Computed values

Within PBE, the (100) surface plane of RuSeTe in No. 31 (9.8 Å thick) is found to have an ionization energy of 4.87 eV.
Selenium at the tellurium position in Pb₃S₂Te in No. 164 (substituted fraction x = 1/4) was studied in HSE06, where its theoretical widest gap near the Fermi level equals 0.704 eV and its theoretical gap between filled and empty levels equals 0.704 eV.